[r2SCAN] In3Al2NAs4 in R3m: formation energy per atom = -0.30 eV atom⁻¹
[PBEsol] BaLaAgS3 in Cmcm: formation energy per atom = -1.74 eV atom⁻¹
[PBEsol] Ba3Y4O9 in R3: formation energy per atom = -3.31 eV atom⁻¹
[HSE06] Sc2Ir3Zn in P-3m1: formation energy per atom = -0.93 eV atom⁻¹